First-principles data

lanthanum dioxymonocyanamide (No. 164) by r²SCAN => atomic volume 17 Å³/atom
Ba2Pt2ZnIn (P-4m2) by r²SCAN => atomic volume 27 Å³/atom
FeCo2Ni2 (P-4m2) by r²SCAN => atomic volume 11 Å³/atom
La2CuAlO6 (No. 53) by r²SCAN => atomic volume 11 Å³/atom